Simulation summary

A W_Sn center in Cu3Au-type SnPd₃ (1/8 substitution) was studied in PBEsol, where its substitution energy E_sub equals 2.04 eV.
A Cl_S center (site 4 of 4) in HgCd₄S₄Se (P1, no. 1) (1/16 substitution) was studied in LDA (remark: doubtful: it includes the strain energy of another functional's geometry), where its substitution energy E_sub equals 0.06 eV.
A Ga_Zn center in Bi₄ZnMgCa₂ (C2, no. 5) (1/4 substitution) was studied in HSE06, where its substitution energy E_sub equals 0.65 eV.
Within HSE06, a Fe_Nb center in WC-type NbN (P6̄m2, no. 187) (1/18 substitution) is found to have a substitution energy E_sub of 2.89 eV.
A Se_S center (site 3 of 6) in ordered SnS₁.₅Te₀.₅ (P3m1, no. 156) (1/18 substitution) was studied in rVV10, where its substitution energy E_sub equals 0.27 eV.
Within r2SCAN+SOC, a Ru_Rh center (next to 8 Mg and 4 Rh) in Rh₃WMg₂ (P4/mmm, no. 123) (1/12 substitution) is found to have a substitution energy E_sub of 1.49 eV.
Within PET-MAD-S 1.6 (machine-learned potential), Te substituting for Se (site 1 of 6) in CdZn5Se6 (Cm) (1 in 18) is found to have a substitution energy E_sub of 0.57 eV.
Within r2SCAN, a Pb_Mn center in L12 Ni₃Mn (Pm3̄m, no. 221) (1/8 substitution) (remark: doubtful) is found to have a substitution energy E_sub of 1.95 eV.